compound, symmetry, method, remark, result
C11H10AgF3N6O3S, P-1, r2SCAN+rVV10, -, mean Bader atomic volume of silver 19.3 Å3; mean Bader atomic volume of carbon 10.1 Å3; mean Bader atomic volume of oxygen 17.5 Å3; mean Bader atomic volume of nitrogen 10.7 Å3; mean Bader atomic volume of hydrogen 5.6 Å3; mean Bader atomic volume of sulfur 4.8 Å3
Hf2SbAs, P63/mmc, DFT-r2SCAN, -, absorption cross section per unit volume of a small sphere in water from 400 to 700 nm 13 μm²/μm³; absorption cross section per unit volume of a small sphere in water from 700 to 1350 nm 5.9 μm²/μm³
BiTcO4F, C2/m, DFT-r2SCAN, -, EFG Vzz (Bi) 4.73 ×10²¹ V/m²; ηQ(Bi) 0.74; size of the Bi NMR quadrupolar coupling CQ 48.3 MHz; maximum bismuth nuclear quadrupole resonance (NQR) frequency 7.68 MHz; EFG Vzz (Tc) -13.1 ×10²¹ V/m²; ηQ(Tc) 0.54
La2YSb3, P-3m1, r2SCAN+rVV10, -, Fermi-level density of states g(EF) in the presence of SOC 0.11 per eV per atom
K3Ac3NpO8, R-3m, DFT-HSE06, -, calculated band gap 2.9 eV
TaPt2Zn, P4/mmm, DFT-r2SCAN, -, interband imaginary permittivity ε″ at 0.5 eV 22; interband imaginary permittivity ε″ at 0.75 eV 31; interband imaginary permittivity ε″ at 1 eV 33; interband imaginary permittivity ε″ at 1.25 eV 35; interband imaginary permittivity ε″ at 1.5 eV 30; interband imaginary permittivity ε″ at 2 eV 22
Ba2PdPtGa6, R-3m, DFT-r2SCAN, -, DOS at EF 0.22 per eV per atom
Hf4GaAlN2, P-6m2, DFT-r2SCAN, -, Fermi-level density of states g(EF) in the presence of SOC 0.29 per eV per atom
NiGeTeO6, P-31c, r2SCAN+U, -, critical temperature for antiferromagnetic order 16 K; mean-field transition temperature TMF 22 K; TCW -21 K
HgSb4S8, C2/c, r2SCAN+rVV10, -, formation energy from the elements -0.3 eV per atom
ScGaAl, Immm, DFT-r2SCAN, -, Re εr at 633 nm wavelength 0.83; ε2 at 633 nm 21
Sr2Cr2OSe2F2, I4/mmm, DFT-r2SCAN, -, EFG Vzz (Sr) 1.89 ×10²¹ V/m²; ηQ(Sr) 0.00; size of the Sr NMR quadrupolar coupling CQ 14.0 MHz; maximum strontium nuclear quadrupole resonance (NQR) frequency 2.33 MHz; EFG Vzz (Cr) 4.83 ×10²¹ V/m²; ηQ(Cr) 0.29
C11H11ClN2O, P2_1, r2SCAN+rVV10, -, minimum hydrogen–nitrogen bond distance d_min 1.01 angstrom; minimum carbon–hydrogen bond distance d_min 1.08 angstrom; minimum carbon–oxygen bond distance d_min 1.27 angstrom; minimum carbon–nitrogen bond distance d_min 1.34 angstrom; dNN(C–C) 1.39 angstrom; minimum carbon–chlorine bond distance d_min 1.73 angstrom
Rb3TlV2O8, P-3m1, DFT-r2SCAN, -, mean Bader atomic volume of rubidium 24.9 Å3; mean Bader atomic volume of thallium 15.0 Å3; mean Bader atomic volume of vanadium 7.5 Å3; mean Bader atomic volume of oxygen 16.9 Å3
TiVWMo, F-43m, DFT-r2SCAN, -, formation energy from the elements -0.1 eV per atom
Ag8ZnGa2, C2/m, DFT-r2SCAN, "metallic, and in good metals electrons carry most of the heat", "Pugh's ductility index (B/G) 4.00; longitudinal wave speed cL 3.72 km/s; speed of sound (transverse waves) 1.61 km/s; average sound velocity 1.82 km/s; TD 212 K; κph,min 0.59 W/(m K)"